According to DFT-HSE06, Be2BO3H (space group R-3c) (+1.5% biaxial strain in the (0001) plane) has a lattice strain Δd/d_0 of the (0001) planes of -1.172 %. According to MACE-MPA-0 (machine-learned potential), Mg2Zn3S3Te2 (space group R3m) has a G_H of 18.32 GPa, a Young's modulus (Voigt–Reuss–Hill average) of 48.71 GPa, a single-crystal elastic constant C11 of 75.11 GPa, a single-crystal elastic constant C12 of 39.52 GPa, a single-crystal elastic constant C13 of 30.35 GPa and a single-crystal elastic constant C33 of 78.74 GPa. At the r2SCAN+D3(BJ) level, Sb2As2Te3 (space group Pm) shows a minimum distance from As to its nearest neighbors of 2.716 Å and a longest center-to-vertex distance in the As coordination polyhedron of 3.315 Å. According to DFT-PBEsol, K4Te3Se (space group Pm) has a softest optical mode frequency at q = 0 (negative if unstable) of 21.79 cm-1, a strong-absorption onset (α = 10 μm⁻¹) of 1.538 eV, a spectral reflectance at 589 nm of 33.72 %, a real refractive index (589 nm) of 2.628, an Im(ñ) at 589 nm of 1.642 and a real refractive index (193 nm) of 1.457. At the DFT-r2SCAN level, Sr6AsP2At3 (space group C2/m) shows a volume per atom of 36.6 Å^3/atom. At the DFT-PBEsol level, ZrNi8 (space group I4/mmm) (spins ferromagnetic) shows a net magnetization of 0.19 μ_B/atom. According to MACE-MPA-0 (machine-learned potential), BaMn2Al2 (space group I4/mmm) (remark: doubtful: it relaxed to a cell whose proportions differ from the given one's by over 8%; without LO-TO splitting) has a top zone-centre optical mode of 268 cm-1. According to GAM, HgZn4SSe4 (space group I-4m2) has a ΔH_f of -0.45 eV/atom.